At the r2SCAN level, triclinic Mg4Ag2ZnGa2 (space group P-1) shows a CIE L* of 90, a CIELAB a* (+ red, − green) of -1, a CIELAB yellow-blue coordinate b* of -1 and a C*ab of 2.

According to r²SCAN+U, trigonal AgMnIrCl6 (space group P-31c) has a closest Ir–Cl contact distance of 2.36 Å, a closest Mn–Cl contact distance of 2.54 Å and a closest Ag–Cl contact distance of 2.76 Å.

According to r²SCAN shifted to the HSE06 gap, triclinic Nd2W2O7(TeO3)2 (space group P-1) has a refractive index at 589 nm in a direction 46° from the a axis of 2.11, a refractive index at 589 nm at 41° to the c axis of 2.15 and a refractive index at 589 nm in a direction 44° from the a axis of 2.20.

According to r2SCAN, tetragonal Mg4IrAg3 (space group P4/mmm) has a B0 of 85 GPa.

At the r2SCAN level, tetragonal MgMnCu4Ga2 (space group P4/mmm) shows a single-crystal elastic constant C11 of 207 GPa, a single-crystal elastic constant C12 of 30.0 GPa, a single-crystal elastic constant C13 of 102 GPa, a single-crystal elastic constant C33 of 140 GPa, a single-crystal elastic constant C44 of 81.1 GPa and a single-crystal elastic constant C66 of 9.3 GPa.

According to r2SCAN, monoclinic Sr2PdGa2 (space group C2/m) has an average Bader volume per Sr atom of 21.4 Å^3, an average Bader volume per Pd atom of 28.0 Å^3 and an average Bader volume per Ga atom of 30.1 Å^3.

According to r2SCAN, Mg2Pt8As (space group P4/mmm) has an energy width ΔE of the hyperbolic window of 0.00 eV and a mean imaginary dielectric constant ε₂ due to interband transitions at wavelengths of 800 to 2500 nm of 40.

According to r2SCAN, monoclinic BaPd8P2 (space group C2/m) has an average Bader volume per Ba atom of 22.7 Å^3, an average Bader volume per Pd atom of 16.7 Å^3 and an average Bader volume per P atom of 13.7 Å^3.

According to r²SCAN+U, rhombohedral CaMn2HfO6 (space group R3) has a CBM effective mass of 2.10 m₀.

According to r2SCAN, tetragonal MgAg9Zn2 (space group P4/mmm) has a ρλ figure of merit along the worst transport axis of 9.95 ×10⁻¹⁶ Ω m².

At the r2SCAN level, monoclinic RhAu2Sn4 (space group C2/m) shows a plasma frequency ωp of 5.33 eV, an RMS Fermi velocity of 8.34 ×10⁵ m/s, an electrical resistivity times electron MFP of 15.2 ×10⁻¹⁶ Ω m², a smallest principal plasma frequency of 4.25 eV, a maximum plasma energy ħω_p of 6.58 eV and a ρ × λ (best axis) of 10.5 ×10⁻¹⁶ Ω m².

According to r2SCAN, orthorhombic Ca4CuAu3 (space group Pmm2) has a Fermi-level DOS including spin-orbit effects of 0.57 per eV per atom.

At the r2SCAN level, rhombohedral Rb6RuF12 (space group R-3) shows a Rb 4p PDOS per atom integrated over occupied states of 6.0, a mean energy of the filled rubidium 4p states measured from the valence band edge of -7.35 eV, a Ru 4d PDOS per atom integrated over occupied states of 5.2, a mean energy of the filled ruthenium 4d states measured from the valence band edge of -5.24 eV, a F 2p PDOS per atom integrated over occupied states of 5.6 and a mean energy of the filled fluorine 2p states measured from the valence band edge of -2.06 eV.

At the r²SCAN+U level, orthorhombic iron(II) tungstate (space group Pbcn) shows a closest W–O contact distance of 1.81 Å and a closest Fe–O contact distance of 2.10 Å.

At the r2SCAN level, triclinic Pd13Se2 (space group P-1) shows a mean Bader effective charge QB of Pd of 0.00 e and a mean Bader effective charge QB of Se of 0.00 e.

At the r²SCAN+rVV10 level, hexagonal scandium diiodide (space group P6_3mc) shows a closest Sc–I contact distance of 2.94 Å.

At the r2SCAN level, La2NiIr3Ge4 (space group P-4m2) shows a formation energy from the elements of -0.79 eV atom⁻¹.

At the r²SCAN shifted to the HSE06 gap level, hexagonal ScHTe (space group P-6m2) shows a n∞ of 3.58, an electronic dielectric constant of 12.8, a refractive index at 589 nm of 4.36, a long-wavelength Δn of 0.198, a birefringence Δn at 589 nm of 1.233 and an energy at which direct absorption first reaches 1 per micrometre of 1.20 eV.

At the r²SCAN+rVV10 level, monoclinic C4H5ClN2O4 (space group P2_1/c) shows an average Bader volume per C atom of 10.1 Å^3, an average Bader volume per H atom of 4.4 Å^3, an average Bader volume per O atom of 15.8 Å^3, an average Bader volume per N atom of 12.5 Å^3 and an average Bader volume per Cl atom of 5.4 Å^3.

According to r2SCAN, orthorhombic CaScGe2 (space group Amm2) has an absorptive part of the interband relative permittivity at 0.5 eV of 21, an absorptive part of the interband relative permittivity at 0.75 eV of 23, an absorptive part of the interband relative permittivity at 1 eV of 17, an absorptive part of the interband relative permittivity at 1.25 eV of 13, an absorptive part of the interband relative permittivity at 1.5 eV of 9.9 and an absorptive part of the interband relative permittivity at 2 eV of 11.

According to r2SCAN, tetragonal Ca2IrZn3Ge4 (space group P-4m2) has a C_abs/V of a small sphere in water (400–700 nm) of 18 μm²/μm³ and a C_abs/V of a small sphere in water (700–1350 nm) of 5.0 μm²/μm³.

According to r²SCAN+U, tetragonal SrYCoO4 (space group I4mm) has a closest Co–O contact distance of 1.87 Å, a closest Y–O contact distance of 2.27 Å and a closest Sr–O contact distance of 2.36 Å.

At the r2SCAN level, monoclinic Pd4AgSb (space group C2/m) shows a Pd 4d PDOS at EF (states/eV/Pd atom) of 0.32, an Ag 4d PDOS at EF (states/eV/Ag atom) of 0.075, a Sb 5s PDOS at EF (states/eV/Sb atom) of 0.096 and a Sb 5p PDOS at EF (states/eV/Sb atom) of 0.50.

According to r²SCAN+U+rVV10, triclinic CoTa2F12 (space group P-1) has an electric field gradient Vzz at Co of 9.26 ×10²¹ V/m², a ηQ(Co) of 0.09, a magnitude of CQ(Co) of 94.1 MHz, a frequency of the uppermost Co NQR line of 20.1 MHz, an electric field gradient Vzz at Ta of 5.24 ×10²¹ V/m² and a ηQ(Ta) of 0.37.

At the HSE06 level, Ta3AsTe3 (space group P63/m) shows a calculated band gap Eg of 0.00 eV.

At the r²SCAN+U level, trigonal Rb3CaNi2F9 (space group P-3m1) shows an electric field gradient Vzz at Ca of -0.54 ×10²¹ V/m², a ηQ(Ca) of 0.00, a magnitude of CQ(Ca) of 0.532 MHz, a frequency of the uppermost Ca NQR line of 0.114 MHz, an electric field gradient Vzz at Ni of 0.036 ×10²¹ V/m² and a ηQ(Ni) of 0.00.

According to r2SCAN, orthorhombic Sc3GaS2 (space group Immm) (remark: metallic, and in good metals electrons carry most of the heat) has a bulk-to-shear modulus ratio of 1.53, a speed of sound (longitudinal) of 6.55 km/s, a shear-wave speed cs of 3.87 km/s, an average elastic wave velocity vm of 4.29 km/s, a Debye characteristic temperature of 480 K and a κL,min of 1.1 W/m-K.

According to r²SCAN+U, monoclinic AmMoO4 (space group C2/c) has an Am magnetic moment of 5.47 μ_B and a Mo magnetic moment of 0.55 μ_B.

According to HSE06, orthorhombic LiTl2SnBr5 (space group Cmc2_1) has a calculated Eg^dir of 3.07 eV, a calculated band gap with SOC of 2.74 eV and a calculated direct gap Eg,dir with spin-orbit coupling included of 2.96 eV.

At the r²SCAN+rVV10 shifted to the HSE06 gap level, tetragonal RbGa(NH2)4 (space group P4/n) shows an energy at which direct absorption first reaches 1 per micrometre of 5.27 eV, a calculated optical absorption onset relative to Eg of 0.29 eV, an energy at which direct absorption first reaches 10 per micrometre of 6.15 eV, a direct absorption coefficient at 589 nm of 0.00 per μm and a photovoltaic efficiency limit of a 0.5 μm film from direct optical transitions of 0.0 %.

At the r²SCAN shifted to the HSE06 gap level, orthorhombic KBaAsO4 (space group Pnma) shows an energy at which direct absorption first reaches 1 per micrometre of 6.42 eV, a calculated optical absorption onset relative to Eg of 0.38 eV, an energy at which direct absorption first reaches 10 per micrometre of 7.11 eV, a direct absorption coefficient at 589 nm of 0.00 per μm and a photovoltaic efficiency limit of a 0.5 μm film from direct optical transitions of 0.0 %.

At the r²SCAN+U shifted to the HSE06 gap level, CeP5O14 (space group P1) shows a refractive index at 589 nm at 51° to the c axis of 1.54, a refractive index at 589 nm at 39° to the c axis of 1.55 and a refractive index at 589 nm in a direction 31° from the a axis of 1.56.